zinc-blende indium phosphide, Bi incorporated on the In sublattice (Bi_In), in its lowest form at each charge by DD-r2SCAN → principal value of the isotropic elastic dipole tensor, P, for q = 0 (positive = expansive) 6.8 eV
cubic zinc telluride, O at an interstitial site (O_i), in the lowest form on its migration path by HSE06 hybrid DFT (remark: not checked against measurements) → principal value of the isotropic elastic dipole tensor, P, for q = -2 and EF = E_VBM (positive = expansive) 3.1 eV